{"formula": "thallium oxide (TlO)", "sg": "#166", "xc": "DFT-HSE06", "calculated band-gap energy [eV]": 0.5}
{"formula": "magnesium nickel oxide (Mg₃Ni₂O₆)", "sg": "#5", "xc": "DFT-r2SCAN", "net magnetic moment μ [Bohr magnetons per atom]": 0.0}
{"formula": "Pd-Al compound Pd₉Al", "sg": "#65", "xc": "DFT-PBE", "formation energy per atom [eV per atom]": -0.3}
{"formula": "BaCu₂(BO₃)₂", "sg": "#140", "xc": "DFT-r2SCAN", "formation energy per atom [eV per atom]": -2.1}
{"formula": "thallium mercury selenide (Tl₂Hg₃Se₄)", "sg": "#21", "xc": "r2SCAN+rVV10", "net magnetic moment μ [Bohr magnetons per atom]": 0.0}
{"formula": "CaCo4As3", "sg": "P4/mmm", "xc": "DFT-PBE", "atomic volume [Å3/atom]": 15}
{"formula": "thallium silver copper telluride (Tl₂AgCuTe₂)", "sg": "#115", "xc": "DFT-r2SCAN", "formation energy per atom [eV per atom]": -0.2}
{"formula": "barium nickel tantalum oxide (Ba₃NiTa₂O₉)", "sg": "#164", "xc": "r2SCAN+U", "degree of spin polarisation of a current flowing in the best direction [%]": 0.0, "maximum altermagnetic spin splitting [eV]": 0.00, "average AM spin splitting [eV]": 0.000}
{"formula": "Na₃In₃Te₂Se₄", "sg": "#160", "xc": "DFT-HSE06", "calculated smallest direct band-gap energy E_g,dir [eV]": 0.90}
{"formula": "bismuth oxide (Bi₂O₃)", "sg": "#159", "xc": "HSE06+D3", "calculated smallest direct band-gap energy E_g,dir [eV]": 2.64, "calculated E_g (with SOC) [eV]": 2.51, "theoretical density [g/cm^3]": 10.33, "ΔE vs. competing phases [meV atom⁻¹]": 28, "experiment": "Bi2O3 (phase not stated): band gap = 2.8 eV (n-type); Bi2O3 (α (bismite), P21/c): density = 9.371 g/cm³ (298 K, X-ray density); Bi2O3 (β, tetragonal, P-421c): band gap = 2.58 eV"}
{"formula": "Hf3Co4NiB2", "sg": "P4/mbm", "case": "compare: elements", "xc": "RPBE", "RPBE equilibrium volume [Å3/atom]": 12.60, "energy of formation E_f at the RPBE level [eV per atom]": -0.502, "largest atomic magnetic moment calculated with the RPBE functional [Bohr magnetons]": 0.00}
{"formula": "calcium indium arsenide (CaIn₂As₂)", "sg": "#166", "xc": "r2SCAN+rVV10", "net magnetic moment μ [Bohr magnetons per atom]": 0.0}
{"formula": "cesium iron fluoride (CsFeF₄)", "sg": "#129", "xc": "r2SCAN+U", "atomic volume [Å3/atom]": 17}
{"formula": "LiLa(CN₂)₂", "sg": "#11", "xc": "DFT-r2SCAN", "formation energy per atom [eV per atom]": -0.9}
{"formula": "iron rhodium antimonide (Fe₃Rh₄Sb)", "sg": "#123", "xc": "DFT-r2SCAN", "maximum local magnetic moment [Bohr magnetons]": 3.46, "magnetization [T]": 0.00, "magnitude of the spin polarisation of the Fermi-level density of states [%]": 0.0, "magnetic energy difference ΔE = E_other − E_FM (lowest-energy other order) [meV per magnetic atom]": -5}
{"formula": "RuGaAl", "sg": "P4/nmm", "xc": "DFT-r2SCAN", "K_0 [GPa]": 183}